Calculated properties

At the r2SCAN+rVV10 level, VBi₂Te₅ [C2/m] shows a largest atomic moment of 2.46 μB, a magnetisation of 0.00 T and a lead of parallel spins over the best other order of -10 meV per magnetic atom.
At the r2SCAN level, Ca₂OSe [P-1] shows a calculated least direct gap of 2.41 eV.